YScIn2N4 [No. 10] / GGA-PBEsol / shortest bond length from Y to its first coordination sphere 2.337 Å / largest Y–ligand distance in the first coordination shell 2.342 Å
TiNbCN [No. 123] / PET-OMAD-S (machine-learned potential) (remark: without LO-TO splitting) / highest optical phonon frequency at Γ 619 1/cm
Co3Cu3Sn2 [No. 38] / SevenNet-l3i5 (machine-learned potential) / frequency of the lowest Γ-point optical mode (negative values denote imaginary frequencies) 74.05 1/cm
MoSSe [P-3m1], -1.5% biaxial strain in the (0001) plane / MACE-MPA-0+D3(BJ) (machine-learned potential) / elastic strain energy 7.902 meV per atom / avg. in-plane stress (+ = tension) -4.563 GPa
TiNbO4 [I-4m2], +0.8% uniaxial strain along [110] / WC / net magnetization 0.08 μB per atom
Zr3Mo3GaSn [R3], at 3 GPa / GGA-PBEsol / V/N 17.6 A^3/atom
SnSi11 [P3m1], -2.25% biaxial strain in the (0001) plane / GFN1-xTB (tight binding) / near-Fermi-level density of states (DOS, window half-width ≈ 0.4 eV) 0.135 states/eV per atom / elastic strain energy 12.53 meV per atom / avg. in-plane stress (+ = tension) -3.806 GPa
half-Heusler HfNiSi, P = 16 GPa / GW (G0W0@PBE) / computed Eg (direct) 1.829 eV